DFT results

r2SCAN+rVV10 predicts that a (0001)-cut slab of B4 (wurtzite, P63mc) ZnO with 3 cationic layers and vacuum on both sides (2×2 cell, with 1 × (O²⁻ added on the positive face and O²⁻ taken off on the negative face) per 36 Å² cell) (remark: not checked against measurements; the k-mesh can miss a band edge) has an ionisation potential at the positive polar surface of 6.00 eV, an IP (P⁻ surface) of 6.16 eV, an electron affinity χ of the positively poled surface of 5.42 eV, a χ (P⁻ surface) of 5.58 eV and a calculated band gap Eg (counting any surface states) of 0.58 eV.
r2SCAN+rVV10 predicts that one He atom in amorphous Ta2O5 (at one cell's lowest site, centred 2.41 Å from the nearest atom of the undisturbed glass, closest contact He to O 2.46 Å) (remark: not checked against measurements; a learned potential made the glass) has a solution energy E_sol (gas-phase reference, negative = bound) of 0.04 eV and an E_sol(with ZPE) − E_sol(without ZPE) of 0.04 eV.
PBEsol predicts that the (314̄0) 180° domain wall in wurtzite BeO (array of kinks spaced 3.5 cells apart on an IDB*, wall moves as the kinks move, -2% equibiaxial strain in the (0001) plane) (remark: not checked against measurements) has a domain wall formation energy per unit area of 270.3 mJ/m², a domain-wall motion barrier per unit wall area of 155.2 mJ/m² and a change in polarization across the domain wall of 260.5 μC/cm².
r2SCAN+rVV10 gives wurtzite Al0.67Sc0.33N with La on 8.33% of the cation sites ((0001) film at +1% biaxial strain, one quasi-random Al28Sc16La4N48 cell) (remark: this method missed its lab check) a basal-plane high-frequency permittivity ε∞,11, 3 ∥ c of 5.47 and an ε∞ parallel to c of 5.61.
r2SCAN+rVV10 predicts that a freestanding (010)-oriented Hf₀.₅Zr₀.₅O₂ thin film 6 cation layers thick, cut from the ferroelectric orthorhombic Pca2_1 phase (clean slab, biaxial strain of +3%, polar axis along c, alternating Hf/Zr layers) (remark: not checked against measurements; the k-mesh can miss a band edge) has a mean electron affinity χ of the two faces, referenced to the bulk conduction band minimum of 3.48 eV.
ωB97M-V//ωB97X-D3(BJ) predicts that the gas-phase dissociation Bi(NH2)⁺ → Bi⁺ + NH2 (remark: not checked against measurements; an atom's spin-orbit lowering may be too small) has a dissociation energy at 0 K of 1.96 eV.
r2SCAN+rVV10 gives the etch step *CoI + *I → CoI2(g) (the Co is an adatom, and takes I from the terrace) on Co(0001) with 1.2 I/nm² on the terrace (cell area 0.84 nm²) a qTS(I) of the reacting atom (Bader) of -0.36 e.
r2SCAN + spin-orbit coupling gives D022 TaAl₃ (space group I4/mmm, no. 139) (tetragonal D0_22-ordered, space group I4/mmm (No. 139)) (remark: not checked against measurements) an AFS (sum of spin-up and spin-down) of 4.00 Å⁻², a ⟨vF⟩ of 3.81 ×10⁵ m/s and an electronic density of states at the Fermi energy, N(EF) of 0.162 states/(eV atom).
a collision-limit estimate on CCSD(T)//PBE0-D3(BJ) gives the gas-phase reaction WF6(NH2Me) → WF6 + MeNH2 (remark: not checked against measurements) an upper limit of log10 k∞ (k∞ in s⁻¹) at 200 °C of 11.8 and an upper limit of log10 k∞ (k∞ in s⁻¹) at 300 °C of 12.9.
r2SCAN + harmonic transition-state theory gives interstitial H diffusion in Ni₂Si (space group Pnma, no. 62) (without tunneling correction, parallel to [010] (fastest direction), H₂ pressure of 1 bar, dilute-solution approximation, ignoring compound precipitation) (remark: not checked against measurements; reaching this path from the most stable site may cost more) a log₁₀ of the permeability Φ (atoms m⁻¹ s⁻¹) at 100 °C of 0.0, a log₁₀ of the permeability Φ (atoms m⁻¹ s⁻¹) at 400 °C of 8.7 and a log₁₀ of the permeability Φ (atoms m⁻¹ s⁻¹) at 800 °C of 12.7.
TASK gives a C vacancy near the interface of SiO2 on 4H-SiC(11-20) (6.8 Å inside the 4H-SiC as measured from interface 2, site with 4 bonds to Si) (remark: one site in one model; a metastable level in HSE06; the same calculation in HSE06 missed its lab check) a (0/-1) charge transition level above the VBM of 4H-SiC of 2.64 eV and a (-1/-2) charge transition level above the VBM of 4H-SiC of 2.36 eV.
RPBE + a Boltzmann size-effect model predicts that C54 TiGe₂ (averaged over crystal orientations, single-crystalline, specularity p = 0, a shortest and c longest axis) (remark: not checked against measurements; its bulk resistivity comes from a calculation that missed its lab check) has an electrical resistivity at T = 295 K for a square cross-section interconnect line with 5 nm width of 45.3 μΩ cm, an electrical resistivity at T = 295 K for a square cross-section interconnect line with 10 nm width of 30.5 μΩ cm, an electrical resistivity at T = 295 K for a square cross-section interconnect line with 20 nm width of 22.9 μΩ cm and an electrical resistivity at T = 295 K for a square cross-section interconnect line with 50 nm width of 18.6 μΩ cm.
r²SCAN predicts that an isolated [111] nanowire with a diameter of 0.48 nm, made of TiN (space group Fm3̄m, no. 225) (wire stoichiometry Ti₇N₇, 14 atoms in the 1D unit cell) (remark: magnetic here, unlike the bulk, perhaps spuriously; another spin state competes) has an electronic density of states at the Fermi energy, N(EF) of 0.304 states/(eV atom).
HSE06-D3(BJ)//r2SCAN+rVV10 predicts that the etch step NF3(g) → 3 F (each on 1 Ga) + N (on 1 N), which frees N2 (NF3 breaking its N-F bond) on uncovered GaN (101̄0) crystal face (in-plane cell area of 0.99 nm²) (remark: not checked against measurements) has an initial-state adsorption energy Ead (negative for binding) of -0.32 eV and a product energy relative to the separated reactants of -8.06 eV.
PBE0-D3(BJ)//ωB97X-D3(BJ) gives the gas-phase dissociative electron attachment e⁻ + Ti(OEt)3 → Ti(OEt)2⁻ + OEt (remark: not checked against measurements; a structure keeps a stray imaginary mode) a thermodynamic energy threshold E_thr at 0 K of 4.04 eV.
rev-vdW-DF2 on r2SCAN+rVV10 geometries gives one V atom on a free-standing trigonal-prismatic (1H) MoSe₂ monolayer lacking one Se atom in the upper face and the Se atom directly beneath it (remark: not checked against measurements; leaving the opening costs more) a barrier to cross the sheet from its landing position of 1.36 eV.